Computed values

When the aqueous cleavage of the Si-N bond of Si(NHSiH3)3-NH2 (a cluster model of silicon nitride) by NH2OH (by its O) (with 3 extra explicit water molecules and 1 M etchant, via an associative route) is calculated with ωB97M-V/C-PCM//B3LYP-D4 (remark: this method missed its lab check; ωB97M-V's Si-N barriers are far below those from measured etch rates), the ΔG‡ at 25 °C (maximum rise in G from the reactants or any prior minimum) is 87.0 kJ mol⁻¹ and the log10 k (Eyring, per bond, k in s⁻¹, 25 °C, 1 M etchant) is -2.4.
We ran HSE06-D3(BJ)//r2SCAN+rVV10 on the reaction O-H* + HfCl4 → O-HfCl3* + HCl on amorphous InGaZnO4 with 6.9 OH per 100 Å² of surface (lateral cell area: 1.16 nm²) (remark: r2SCAN+rVV10 missed its lab check on barriers; includes a rearrangement of the surface; one patch of a glass that a learned potential made; the adsorbed molecule has a nearly broken bond; the slab has a lower form) and found that its activation energy Ea referenced to the adsorbed state is 1.54 eV.
We ran r2SCAN+rVV10 on the band of the Si-H stretch of SiH bonded to three Si (3 modes per cell) at the reacting site after the step AsH3(g) → AsH2* + H* (at two bonded surface atoms (bare Si and bare Si)) on otherwise H-covered Si(110) (1.3 nm² cell) (remark: not checked against measurements; this method's intensities are noisy on Si and Ge, and weak ones by twofold or more; the product may have lower forms) and found that its out-of-plane IR intensity per cell is 19 km/mol.
When the reaction NiCp(NO)(g) + 2 SiH3N(CH3)2(g) → NiSi2(s) + CpH(g) + 2 CH3NCH2(g) + H2(g) + NH3(g) + H2O(g) is calculated with optB88-vdW//rev-vdW-DF2 (remark: this method missed its lab check, putting depositions too far uphill), the electronic energy of reaction is -1.33 eV, the ΔrG at 200 °C, pi = 1 bar for every gas is -3.18 eV, the ΔrG at 300 °C, pi = 1 bar for every gas is -3.58 eV and the ΔrG at 400 °C, pi = 1 bar for every gas is -3.97 eV.
When a symmetric Σ11 (113)/[1-10] tilt boundary in FCC Ir is calculated with RPBE (remark: the same calculation in r2SCAN missed its lab check), the grain boundary formation energy is 0.558 J/m².
When the point defect S(Si) in 4H-SiC (cubic-like Si lattice site (k), N↑ − N↓ = 0 at charge 0 and 1 at charge -1 (moments in μB), local-minimum but not lowest-energy structure at charge 0) is calculated with DD-r2SCAN (remark: such values missed their lab check), the vertical defect-to-conduction-band transition energy, initial charge -1 is 1.08 eV, the vertical luminescence energy for valence-band hole capture, initial defect charge -1 is 2.42 eV and the vertical excitation energy from the VBM to the defect level, initial charge state 0 is 3.46 eV.
We ran r2SCAN-D4/SMD//B3LYP-D4 with no outer waters and a literature proton hydration energy on the acid dissociation [Cr(H2O)6]²⁺ ⇌ [Cr(OH)(H2O)4]⁺ + H2O + H⁺ in water (remark: the same calculation in ωB97M-V/SMD missed its lab check; the method's mean absolute error on like measurements is 4.0 log units) and found that its pKa (25 °C) is 4.6.
We ran r2SCAN + Landauer transport on the symmetric tilt boundary on the (10-17) plane of hcp ruthenium, rotation axis [1-210] (remark: this method missed its lab check; may not be converged) and found that its RA is 0.687 fΩ m², its average electron reflection coefficient is 54.3 % and its Landauer conductance per unit cross-sectional area is 0.7902 ×10¹⁵ S/m².
When gaseous c-C4H8⁺ (doublet, cation of: cyclobutane) is calculated with ωB97X-D3(BJ), the shortest distance between bonded carbon and hydrogen atoms is 1.084 angstrom, the r_max(C–H) is 1.091 angstrom, the length of the shortest C-C bond is 1.559 angstrom and the longest C–C bond distance is 1.569 angstrom.
We ran HSE06-D3(BJ)//r2SCAN+rVV10 on the reaction N-H* + Ru(EtCp)(NC4H4) → N-Ru(NC4H4)* + EtCpH (Ru(EtCp)(NC4H4) = (ethylcyclopentadienyl)(pyrrolyl)ruthenium) on amorphous Si3N4 surface with 4.3 NH2 nm⁻² and 4.3 NH nm⁻² (lateral cell area: 1.16 nm²) (remark: not checked against measurements; its edge-sharing tetrahedra may be unusually reactive; one patch of a glass that a learned potential made; the slab has a lower form) and found that its ΔE_rxn (separated reactants → adsorbed products) is 0.91 eV.
We ran PBEsol on W (Im-3m) (under uniaxial tension along [211], all other stress components relaxed) and found that its true axial stress σt under 1% tensile strain is 3.84 GPa, its true axial stress σt under 2.5% tensile strain is 9.14 GPa, its true axial stress σt under 5% tensile strain is 16.6 GPa, its true axial stress σt under 7.5% tensile strain is 22.6 GPa, its true axial stress σt under 10% tensile strain is 26.6 GPa and its true axial stress σt under 12.5% tensile strain is 29.5 GPa.
When substitutional P on one Si site 4.4 Å below the Si-terminated C54-TiSi2(111) surface (cell edges a₀ < b₀ < c₀) is calculated with r2SCAN+rVV10 on rescaled rev-vdW-DF2 geometries (remark: the same calculation in rev-vdW-DF2 missed its lab check on pure metals; the clean surface is partly reconstructed), the formation energy of substitutional P at the Si site relative to PH3(g) − 3/2 H2(g) and Si(s) is -0.49 eV.
When an O atom (bonded to H and O, and to Si of the surface) of intact adsorbed H2O2 on clean (010) face of orthorhombic NiSi (Pnma, shortest axis b) (0.89 nm⁻² coverage) is calculated with PBEsol ΔSCF on r2SCAN+rVV10 geometries (remark: its lab check passed, but had no case like this; the thin slab distorts; the surface is metastable, as it has a lower form; at best metastable, as a reacted form is lower), the Fermi-referenced O 1s XPS binding energy calibrated to a single measured peak is 533.61 eV.
We ran scalar-relativistic r2SCAN on an isolated pair of neutral Na and Tc atoms (lowest electronic state found, relative to the separate atoms) (remark: not checked against measurements; r2SCAN's free Tc atom has a configuration that isn't the lowest in CCSD(T)) and found that its interaction energy at a separation of 0.8 Å is 191.9 eV, its interaction energy at a separation of 0.9 Å is 125.6 eV, its interaction energy at a separation of 1 Å is 83.27 eV, its interaction energy at a separation of 1.1 Å is 55.35 eV, its interaction energy at a separation of 1.2 Å is 36.95 eV and its interaction energy at a separation of 1.3 Å is 24.44 eV.
We ran PBEsol + a Boltzmann size-effect model on B2 CuSc (monocrystalline, zero surface specularity, mean over crystallographic orientations) (remark: not checked against measurements; its bulk resistivity comes from a calculation that missed its lab check) and found that its square-wire resistivity at 295 K and 5 nm linewidth is 40.2 micro-ohm cm, its square-wire resistivity at 295 K and 10 nm linewidth is 30.2 micro-ohm cm, its square-wire resistivity at 295 K and 20 nm linewidth is 25.4 micro-ohm cm and its square-wire resistivity at 295 K and 50 nm linewidth is 22.8 micro-ohm cm.
When the surface reaction Ta(HF)(NH)* → Ta(NH)* + HF* on the N termination of ε-phase TaN(10-11) is calculated with harmonic transition-state theory on optB88-vdW//rev-vdW-DF2 (remark: the same calculation in rev-vdW-DF2 missed its lab check on barriers; the barrier may be far too high, as the path may not begin at the reactant's lowest pose; only an estimate, as no saddle converged; a reactant or product has no intact minimum; further bonds break past the saddle), the log10 of the forward rate coefficient in s⁻¹ at 200 °C is 7.0, the log10 of the forward rate coefficient in s⁻¹ at 300 °C is 8.2 and the log10 of the forward rate coefficient in s⁻¹ at 400 °C is 9.1.
We ran TASK on an O vacancy near the interface of SiO2 on the polar faces of GaN (depth 0.7 Å in a-SiO2 from interface 1 with the Ga face (0001) of GaN, site with 2 Ga and 1 Si neighbours) (remark: one site in one model; the same calculation in HSE06 missed its lab check) and found that its effective Hubbard correlation energy U of the defect at charge +1 is -0.54 eV and its effective Hubbard correlation energy U of the defect at charge 0 is 1.74 eV.
When Zr(Si)–H(i) in α-quartz SiO2 (P3_221) (charge 0, spin 1/2, about C1 symmetry, nucleus: O with 2 Si at 1.61 Å, 3.72 Å from the atom with the most spin) is calculated with r2SCAN on HSE06 geometries (remark: this charge is never the stable one; in a test radical the isotropic part was over 25% off the all-electron value), the ¹⁷O isotropic hyperfine coupling constant is -29.6 MHz and the oxygen-17 anisotropic hyperfine constant b, defined by A∥ = a + 2b is -4.27 MHz.
When AlMe2Cl adsorbed on bare wurtzite ZnO(10-10) (coverage 0.75 per nm², reacted: split into AlCH3Cl (on O and Zn) and CH3 (on Zn), 1 Al-C bond opened) is calculated with HSE06-D3//r2SCAN+rVV10 (remark: not checked against measurements; counts from the monomer, though the vapour can be largely dimers; other products may be lower), the reactive adsorption energy from the gas (negative if exothermic) is -3.25 eV.
When the etch step (*Ge)2(*GeH)GeF + H2O(g) → (*Ge)2GeF(OH) + *GeH2 (H2O breaking the Ge-Ge dimer bond) on Ge(100)-2×1 with the dangling bond of every dimer atom saturated by one H (periodic slab with a lateral area of 1.28 nm²) is calculated with HSE06-D3(BJ)//r2SCAN+rVV10 (remark: its k-points omit Γ, so the gap may be too wide), the calculated band gap of the thin slab before the reaction step, including surface states is 1.75 eV, the E_HOMO (slab, before reaction, vs. vacuum) is -5.41 eV, the vacuum-referenced lowest unoccupied eigenvalue of the slab prior to the step is -3.66 eV, the calculated thin-slab energy gap at the reaction saddle point, taking surface states into account is 1.78 eV and the calculated post-reaction thin-slab bandgap (products adsorbed, surface states included) is 1.83 eV.
When P substituting for B in free-standing single-layer h-BN is calculated with r2SCAN+rVV10+SOC (remark: such values missed their lab check), the donor level (0/+) above Ev is 0.09 eV and the ε(+1/0) − E_vac is -5.95 eV.
When the gas-phase dissociation GeCl3Br⁺ → GeCl3⁺ + Br is calculated with ωB97M-V//ωB97X-D3(BJ) (remark: not checked against measurements), the ΔE_diss(0 K) is 0.76 eV.
When the conversion of adsorbed MoO2(C2H5)I and adsorbed hydrogen into adsorbed MoO2I and adsorbed C2H6 on Mo(110) is calculated with RPBE//rev-vdW-DF2 (remark: only an estimate, as no saddle converged), the transition-state energy relative to the separately adsorbed reactants is 0.13 eV.
We ran scalar-relativistic LDA on the isolated neutral Zr–Te diatomic system (lowest-energy state found, with respect to the isolated atoms) (remark: not checked against measurements) and found that its interaction energy at a separation of 0.8 Å is 602.7 eV, its interaction energy at a separation of 0.9 Å is 377.5 eV, its interaction energy at a separation of 1 Å is 246.8 eV, its interaction energy at a separation of 1.1 Å is 165.5 eV, its interaction energy at a separation of 1.2 Å is 112.0 eV and its interaction energy at a separation of 1.3 Å is 75.59 eV.
We ran r2SCAN+rVV10 on isobutane adsorbed on hydroxylated α-Al2O3(0001), with 15.3 bridging OH per nm² (molecularly adsorbed at 0.73 per nm²) and found that its total Bader charge summed over the adsorbate atoms, net of nuclear charge is 0.00 e and its vacuum level shift upon adsorption is 0.06 eV.
We ran r2SCAN on ZnO constrained to the flat-layered hexagonal structure with Mg (25% of total cations) segregated to every second cation layer along [0001] (Zn36Mg12O48 periodic cell, no epitaxial constraint, relaxed lattice) (remark: not checked against measurements) and found that its a lattice parameter is 3.446 angstrom and its c lattice parameter is 4.364 angstrom.
We ran scalar-relativistic r2SCAN on an isolated pair of neutral Ar and Zn atoms (lowest electronic state found, the interaction energy over the bare nuclei's repulsion) (remark: not checked against measurements) and found that its screening function Φ(R = 0.2 Å) is 0.261, its screening function Φ(R = 0.25 Å) is 0.201, its screening function Φ(R = 0.3 Å) is 0.156, its screening function Φ(R = 0.35 Å) is 0.122, its screening function Φ(R = 0.4 Å) is 0.0987 and its screening function Φ(R = 0.45 Å) is 0.0813.
When the asymmetric 52.2° grain boundary (3 -4 0)/(2 -11 10) (Σ75) in bcc Nb is calculated with r2SCAN (remark: not checked against measurements; may depend on the cell's size), the GBE is 1 J/m².
When the reaction Al(CH3)F2* → AlF2* + CH3* on Al-terminated RuAl(100) is calculated with RPBE//rev-vdW-DF2, the forward barrier Ea,fwd, referenced to the adsorbed reactant is 1.42 eV and the energy of the activated complex relative to the reactant in the gas phase is -0.33 eV.
We ran r2SCAN + Boltzmann transport with a constant mean free path on Ir2Ca2Si (C2/c) (r2SCAN-optimized geometry with lattice parameters b < c < a) (remark: not checked against measurements) and found that its Δρ⊥/ρ0 (orbital, averaged over three axes, Bλ = 100 T·nm) is 1.8 %, its Δρ⊥/ρ0 (orbital, averaged over three axes, Bλ = 1000 T·nm) is 48 %, its orbital Δρ/ρ (B ∥ I, three-axis average, Bℓ = 100 T nm) is 0.90 % and its orbital Δρ/ρ (B ∥ I, three-axis average, Bℓ = 1000 T nm) is 25 %.
We ran r2SCAN+rVV10 on the reaction NH3(g) + CH3* → NH2* + CH4(g) (exchange with a surface group; the molecule's H atom bonds to the surface group's C atom, and the rest of the molecule stays on the surface) at a surface Ga atom on Al0.25Ga0.75N(0001) surface with spectator H adatoms away from the reaction site (3/4 ML H, with an H-terminated Ga neighbour, 1.04 nm² supercell) (remark: not checked against measurements; includes a rearrangement after desorption; one random arrangement of the alloy) and found that its desorption energy E_des (gaseous product) is -0.08 eV.
We ran PBEsol on r2SCAN+rVV10 geometries on an m-Hf0.5Zr0.5O2 (-111) slab in vacuum (P21/c, 5 cation layers) (Hf and Zr on alternating planes, each surface covered with 1 HCl per 44 Å² cell) (remark: not checked against measurements; sensitive to the arrangement of H) and found that its size of the vacuum-level shift from one face to the other is 0.03 eV.